Formula  Symmetry  System  Method  Remark  Result
hafnon (HfSiO4)  -  fluorine–silicon complex (F_O–Si_Hf), net charge +1 e  DFT (r2SCAN)  -  q_Bader(Hf) for one atom 2.9 Å from the defect center 2.75 e; q_Bader(Si) for one atom 3.0 Å from the defect center 3.20 e; q_Bader(Si) for one atom 3.2 Å from the defect center 3.18 e; q_Bader(O) averaged over 2 atoms 3.3 Å from the defect center -1.48 e; q_Bader(O) for one atom 3.7 Å from the defect center -1.49 e; q_Bader(O) averaged over 2 atoms 3.8 Å from the defect center -1.48 e
HCOO* on Rh(111) at an acac precoverage of 1.3 nm⁻²  -  1.57 nm² cell, acac: acetylacetonate  RPBE//rev-vdW-DF2  the same calculation in rev-vdW-DF2 missed its lab check on clean surfaces  E_f [H2O(g)/CH4(g)/H2(g) reference] 2.09 eV
amorphous indium zinc oxide with an atomic In:Zn ratio of 2:1  -  In atom (neighbours O at 2.18, 2.19, 2.20, 2.20 and 2.23 Å; H at 1.92 Å; nearest metal In at 3.03 Å; 1.92 Å from the defect) at an O vacancy holding one H (charge -1; as H on metal; the missing O was bonded to 3 In; nearest metals In at 1.7 Å, In at 1.9 Å, In at 2.2 Å, In at 3.3 Å and In at 3.7 Å)  HSE06 ΔSCF on r²SCAN geometries  not checked against measurements; a learned potential made the glass; it may ionize in a larger cell; metals trap two of the electrons, and in HSE06 such forms are almost never as stable as charge +1; without the cell's charged background, about 0.2 eV higher per unit of positive charge  core-electron binding energy shift ΔCEBE of In 3d from the In mean in the defect-free film 0.38 eV
HfO2  Pca2_1, No. 29  oxygen–oxygen complex (O_i–O_i), q = -1, S = 1/2, approximately C1 symmetry  PBEsol on HSE06 geometries  this charge is never the stable one; the electron may be partly the host's own  total spin population on the Hf atoms 0.00 electrons; total spin population on the O atoms 0.99 electrons
amorphous oxide with a metal composition of In:Ga:Zn = 2:3:1  -  O atom (bonded to 3 Ga; 3.39 Å from the defect) at interstitial H (charge -1; as H on metal; nearest metals In at 1.7 Å, In at 3.0 Å, Ga at 3.1 Å, Ga at 3.3 Å and Ga at 3.6 Å)  LAK on r²SCAN geometries  such values missed their lab check; a learned potential made the glass; usually not the lowest form at this charge  oxygen-17 quadrupolar coupling C_Q 4.67 MHz
hexagonal La2O3  -  aluminum substituting for lanthanum, charge -1, Cs but nearly C3v symmetry, local vibrational mode: the highest of 4  RPBE at r²SCAN's lattice  its lab check passed, but had no case like this  harm. freq. 665 cm⁻¹
reaction Ru(dmbd)(CO)3* → Ru(CO)3* + dmbd* on Al-terminated RuAl(100) precovered with 6.2 CH3 per nm²  -  1.61 nm² cell, dmbd: 2,3-dimethylbutadiene  rev-vdW-DF2  a lower path may have been missed; DFT didn't follow the whole path  d(Ru–C) at the transition state for the bond being cleaved 2.99 Å; rigid-slab imaginary frequency at the first-order saddle point, given as a positive number 70 cm⁻¹; net Bader charge of the adsorbate at the transition state -1.56 e; ΔZPE‡ (forward) -0.07 eV
gas-phase reaction CH2CCHCHCHCCH → CHCCHCHCHCCH + H  -  -  optB88-vdW//PBE0-D3(BJ)  -  heat of reaction, ΔH, at 298 K 336.1 kJ mol⁻¹
V_Si–2H near the a-SiO2/a-InGaZnO4 interface  -  a-SiO2 side of interface 1, d = 1.8 Å  hybrid DFT (HSE06)  one site in one model; this method missed its lab check  A_iso(17O) of the atom with the highest spin population, q = +1 -49.9 MHz
a single Ti adatom on monolayer MoS2 under 1.5% of biaxial tension  -  -  rev-vdW-DF2  the same calculation in r2SCAN+rVV10 missed its lab check on barriers; the adatom is metastable, as it's lower once it enters or rearranges the surface; it may sink or react before it hops; assumes that the spin changes freely along the path; functionals disagree on its spin  lowest hopping diffusion barrier 0.683 eV
amorphous indium gallium oxide with an atomic In:Ga ratio of 1:2  -  O atom (bonded to 1 In and 2 Ga; 3.00 Å from the defect) at interstitial H (charge +1; as a hydroxyl; nearest metals Ga at 2.3 Å, Ga at 2.4 Å, In at 2.5 Å, Ga at 3.0 Å and In at 3.0 Å)  DFT (r2SCAN)  such values missed their lab check; a learned potential made the glass  oxygen-17 quadrupolar coupling C_Q 4.98 MHz; asymmetry parameter η of the electric field gradient tensor 0.52
amorphous indium zinc oxide with an atomic In:Zn ratio of 1:5  -  O atom (bonded to 1 In and 3 Zn; 2.92 Å from the defect) at an O vacancy holding one H (charge +1; as H on metal; the missing O was bonded to 4 Zn; nearest metals Zn at 1.9 Å, Zn at 2.0 Å, Zn at 2.1 Å, Zn at 2.1 Å and Zn at 3.5 Å)  DFT (r2SCAN)  such values missed their lab check; a learned potential made the glass  oxygen-17 quadrupolar coupling C_Q 2.84 MHz; asymmetry parameter η of the electric field gradient tensor 0.11
Si(100)-(2×1), with one H on each dimer atom  -  etch step (*Si)2(*SiH)SiH + F2(g) → (*Si)(*SiH)SiHF + *SiF (F2 breaking the Si-Si back bond; doped with P; P in place of a subsurface Si, two bonds from the site), 1.18 nm² cell  HSE06-D3(BJ)//r²SCAN+rVV10  a state is metallic, and so sensitive to the k-mesh; its electronic state is in doubt; its k-points omit Γ, so the gap may be too wide  calculated gap between the highest occupied and lowest unoccupied levels of the thin slab before reaction, including surface states 0.00 eV
clean Si0.5Ge0.5(100)-p(2×2) with buckled dimers  -  Hf atom (bonded to 4 Cl, and to 2 Ge of the surface) of intact adsorbed HfCl4, surface coverage 0.82 nm⁻²  r²SCAN+rVV10  one random arrangement of the alloy  smallest bond length d(Hf–Cl) 2.32 Å; distance from Hf to its farthest bonded Cl neighbor 2.53 Å; minimum Hf–Ge bond distance to the substrate 2.97 Å; maximum Hf–Ge bond distance to the substrate 2.98 Å; vertical distance above the highest heavy atom of the adsorbate-free surface 1.9 Å
(011)-twinned MnP-type NiSi with Ni replaced by Cu at the twin boundary  -  boundary loaded with 3.01 solute atoms per nm²  DFT (r2SCAN)  -  minimum Cu–Si separation 2.37 Å; minimum Cu–Ni separation 2.57 Å; Bader charge qB of the Cu impurity -0.11 e; expansion normal to the boundary relative to the clean boundary 0.08 Å
alpha-Al2O3  R-3c, No. 167  tungsten substituting for aluminum, net spin moment: 1 μB for charge +2, 2 μB for charge +1  hybrid DFT (HSE06)  a lower state was found; such energies were too low in their lab check  Eem for electron capture at q = +2 (vertical, if radiative) 3.74 eV; vertical excitation energy from the defect level to the CBM, initial charge state +1 6.12 eV; Eem^vert (h⁺ capture, initial q = +1) 1.99 eV; E_abs for hole photoemission to the valence band from q = +2 (vertical) 4.37 eV